pristine rutile SnO$_2$(110) after adsorption of 7.0 HF/nm² (surface area of 1.29 nm² per cell) was studied in r2SCAN+rVV10 (remark: from a provisional projection; sensitive to the slab's thickness), where its mean ICOHP of the intact back bonds to Sn before the modification (surface O bonded to 1 H of the added atoms) equals -6.07 eV and its mean ICOHP of the intact back bonds to Sn after the modification (surface O bonded to 1 H of the added atoms) equals -4.37 eV. Within r2SCAN+rVV10//rev-vdW-DF2, the CH$_2$CHO* + O* → CH$_2$CO* + OH* step on the (111) surface of Pt (remark: the same calculation in rev-vdW-DF2 missed its lab check) is found to have an activation barrier from the separately adsorbed reactants of 1.37 eV. the reaction N2H4* → 2 NH2* on Ru(10-15) precovered with 1.2 chd per nm² (1.69 nm² cell, chd: 1,3-cyclohexadiene) was studied in harmonic transition-state theory on RPBE//rev-vdW-DF2 (remark: any barrier to entering the layer is left out), where its log10 of the reaction probability per collision from the gas (300 °C, if the layer doesn't block it) equals 0.0. A C atom (in C2H5Zn; bonded to 3 H and C) of reacted ZnEt2 (split into C2H5Zn (on Ga and O) and C2H5 (on Ga)) on bare (010)-oriented β-Ga$_2$O$_3$ surface (θ = 0.73 nm⁻²) was studied in r2SCAN+rVV10 (remark: the surface is metastable, as it has a lower form; other products may be lower), where its bond length C-H equals 1.09 Å, its bond length C-C equals 1.53 Å and its height above the adsorbate-free surface's top heavy atom equals 2.4 Å. Within DFT (r2SCAN), an O atom (bonded to 4 In; 3.70 Å from the defect) at interstitial H (charge -1; as a hydroxyl; nearest metals In at 2.5 Å, In at 2.6 Å, In at 2.6 Å, In at 2.7 Å and In at 3.0 Å) in amorphous In2O3 (remark: such values missed their lab check; a learned potential made the glass; it may ionize in a larger cell; metals trap two of the electrons, and in HSE06 such forms are almost never as stable as charge +1; includes a lasting rearrangement of the glass) is found to have a quadrupole coupling C_Q of ¹⁷O of 2.93 MHz and a field-gradient asymmetry η of 0.12. The etch step CF3I(g) → CF3 (on 1 O) + I (on 1 Al), with the surface's O-Al and O-Al formed (CF3I breaking its C-I bond) on bare α-Al2O3(0001) (1.37 nm² cell) was studied in transition-state theory on rev-vdW-DF2//r2SCAN+rVV10 (remark: not checked against measurements; the saddle may be that of another motion), where its log10 of the rate of crossing the barrier in s⁻¹ (from the gas at 1 Torr, per free site, 25 °C) equals -24.2, its log10 of the rate of crossing the barrier in s⁻¹ (from the gas at 1 Torr, per free site, 250 °C) equals -13.2, its log10 of the rate of crossing the barrier in s⁻¹ (from the gas at 1 Torr, per free site, 600 °C) equals -7.1, its log10 of the rate constant of crossing the barrier in s⁻¹ (from the adsorbed state, 25 °C) equals -21.6, its log10 of the rate constant of crossing the barrier in s⁻¹ (from the adsorbed state, 250 °C) equals -6.8 and its log10 of the rate constant of crossing the barrier in s⁻¹ (from the adsorbed state, 600 °C) equals 1.0. $\mathrm{Te_{O}}$ in wurtzite zinc monoxide (space group P6$_3$mc, #186) (net magnetization 0 μB (q = +2), 1 μB (q = +1)) was studied in HSE06 + one-dimensional multiphonon theory (remark: a lower electronic state was found; one vibration describes it poorly; such values missed their lab check badly, and real capture can be far faster), where its direct multiphonon capture cross-section at 300 K (hole capture at charge +1) equals 3.6e-22 cm², its direct multiphonon capture cross-section at 450 K (hole capture at charge +1) equals 1.7e-20 cm², its direct multiphonon capture coefficient at 300 K (hole capture at charge +1) equals 3.2e-15 cm³/s and its activation energy of the capture cross-section near 300 K (hole capture at charge +1) equals 0.29 eV. Ni substituting for Al at the Σ3 (112)[1$\bar{1}$0] symmetric tilt grain boundary of L1₂ Al$_3$Sc (solute coverage 0.61 atoms/nm²) was studied in RPBE (remark: not checked against measurements), where its segregation energy from the same sort of site in bulk Al3Sc (negative if bound) (most stable site) equals -0.12 eV. A Ga atom (bonded to 4 O; 2.51 Å from the defect) at interstitial H (charge +1; as a hydroxyl; nearest metals Ga at 2.5 Å, Zn at 2.6 Å, Ga at 3.2 Å, Zn at 3.3 Å and Ga at 3.3 Å) in amorphous Ga-Zn mixed oxide with a molar Ga-to-Zn ratio of 2:1 was studied in DFT (r2SCAN) (remark: not checked against measurements; a learned potential made the glass; includes a lasting rearrangement of the glass; without the cell's charged background, about 0.2 eV higher per unit of positive charge; with the core hole its sign may differ), where its initial-state Ga 1s binding-energy shift (relative to its element's mean in the defect-free film) equals 0.55 eV and its initial-state Ga 1s binding-energy shift (relative to the same atom without the defect) equals 0.15 eV. Sn-doped BAs (F-43m, 6.25% of B sites substituted, 2.3×10²¹ cm⁻³) (periodic dopants in charge state q = 0, undoped lattice parameters from r2SCAN, w/o SOC) was studied in LAK on r2SCAN geometries (remark: not checked against measurements), where its number of free electrons per dopant equals 1. the surface reaction H$_2$O(ads) + O(ads) → 2 OH(ads) on Al-terminated NiAl(100) was studied in optB88-vdW//rev-vdW-DF2 (remark: the same calculation in rev-vdW-DF2 missed its lab check; no saddle, as the path falls straight to the products), where its energy of the proposed path's top above the separately adsorbed reactants equals 0.04 eV. The etch step (*Si)2(*SiF)Si• + SF4(g) → (*Si)2(*SiF)SiF + SF3(g) (the dangling bond taking F from SF4) on Si(100)-(2×1), with one F on each dimer atom (1.18 nm² cell) was studied in transition-state theory on HSE06-D3(BJ)//r2SCAN+rVV10 with a ωB97M-V cluster correction (remark: r2SCAN+rVV10 missed its lab check on barriers; semilocal DFT tends to lower or remove radicals' barriers), where its log10 of the rate of crossing the barrier in s⁻¹ (from the gas at 1 Torr, per free site, 25 °C) equals -0.9, its log10 of the rate of crossing the barrier in s⁻¹ (from the gas at 1 Torr, per free site, 250 °C) equals 0.5, its log10 of the rate of crossing the barrier in s⁻¹ (from the gas at 1 Torr, per free site, 600 °C) equals 1.4 and its log10 of the rate constant of crossing the barrier in s⁻¹ (from the adsorbed state, 25 °C) equals 9.4. The reaction Cl(g) → Cl(surface) on Rh(100) + 3.5 Cl/nm² (adsorbed on the bare surface) (surface area of 1.15 nm² per cell) was studied in r2SCAN+rVV10 (remark: this method missed its lab check; its electronic state is in doubt), where its mean reaction energy (from zero up to this coverage) equals -4.03 eV. Within r2SCAN+rVV10, a Cl atom (in Cl4Nb; bonded to Nb, and to Ir of the surface; Cl-Nb 2.82 Å, Cl-surface Ir 2.41 Å) of reacted NbCl5 (split into Cl4Nb (on Ir and O) and Cl (on Ir)) on Ir(111) with a quarter monolayer of O adsorbed at fcc hollows in a (2×2) pattern (θ = 0.98 nm⁻²) (remark: other products may be lower) is found to have a height above the adsorbate-free surface's top heavy atom of 1.2 Å. Within r2SCAN ΔSCF on r2SCAN+rVV10 geometries, a C atom (in C8H21N2Sn; bonded to 3 H and N; one of 4 alike) of the adsorbed product of the step O-H* + Sn(tBu)(NMe2)3 → O-Sn(tBu)(NMe2)2* + HNMe2 on low-cristobalite SiO$_2$ (101) facet terminated by single silanols at 4.9/nm² (θ = 0.61 nm⁻²) (remark: its lab check passed, but had no case like this; the product may have lower forms) is found to have a core-level C 1s binding energy (from the vacuum level of the adsorbate-free surface, calibrated to one measured line) of 291.39 eV. Within DFT (r2SCAN), Cl trapped at a vacancy of O in IrO2 (space group P42/mnm) (Cl next to 3 Ir and 5 O) (remark: not checked against measurements) is found to have a binding energy of interstitial Cl to the vacancy (positive if they attract, without zero-point energy) of 6.67 eV and a binding energy of interstitial Cl to the vacancy (positive if they attract, with zero-point energy) of 6.67 eV.